With r2SCAN+D3(BJ)-ATM+SOC, we obtain for the (110) surface plane of monoclinic LuNbO4 (C2/m, No. 12) (11.3 Å thin film) (remark: doubtful: it includes the strain energy of another functional's geometry) a surface energy γ of 0.81 J/m².
Calculations on the (110) surface of MgCo3Al2 (P4/mmm) (4.0 Å film) with HSE (remark: doubtful: it includes the strain energy of another functional's geometry) yield a surface energy γ of 1.04 J/m².
Calculations on the (101) surface plane of tetragonal RhPt4Al5 (P4/m, No. 83) (5.6 Å thin film) with r²SCAN yield a surface energy γ of 1.58 J/m².
With MACE-MPA-0 (machine-learned potential), we obtain for the (100) surface plane of tetragonal BaMgBiH (P4/nmm, No. 129) (4.7 Å thin film) a surface energy γ of 0.56 J/m².
Calculations on the (100) surface plane of monoclinic TlAuI6 (C2/m, No. 12) (21.6 Å thin film) with HSE yield a surface energy γ of 0.10 J/m².
Calculations on the (10-10) surface plane of rhombohedral CaPd2NiGa4 (R-3m, No. 166) (3.6 Å thin film) with HSE (remark: doubtful: it includes the strain energy of another functional's geometry) yield a surface energy γ of 1.20 J/m².
With PET-OMAD-S (machine-learned potential), we obtain for the (001) surface of InI2 (Pnna) (16.6 Å film) a surface energy γ of 0.04 J/m².
Calculations on the (100) surface plane of tetragonal Sc5As4S (I4/m, No. 87) (8.5 Å thin film) with r²SCAN yield a surface energy γ of 1.03 J/m².
With r²SCAN, we obtain for the (110) surface plane of orthorhombic Sc3CP (Cmcm, No. 63) (10.0 Å thin film) a surface energy γ of 1.75 J/m².
With r²SCAN, we obtain for the (100) surface plane of orthorhombic Zr2Al3 (Fdd2, No. 43) (9.6 Å thin film) a surface energy γ of 1.87 J/m².
With DFT-LDA, we obtain for the (010) surface plane of orthorhombic YWO4 (Cmmm, No. 65) (6.9 Å thin film) (remark: doubtful: it includes the strain energy of another functional's geometry) a surface energy γ of 0.83 J/m².
With GGA-PBEsol, we obtain for the (010) surface plane of monoclinic NiGeP3 (Cc, No. 9) (5.3 Å thin film) a surface energy γ of 1.04 J/m².